First-principles data

WC predicts that a neutral In vacancy in InGaZnO4 (R3m) (28-atom cell) has a M$_{tot}$ per cell of 3 μB and a highest spin moment of any atom of 0.526 μB.
PBEsol predicts that a neutral Zn vacancy in MgZnO2 (Cm) (under +3% of biaxial strain in the (11-20) plane, 32-atom cell) has a M$_{tot}$ per cell of 2 μB and a highest spin moment of any atom of 0.253 μB.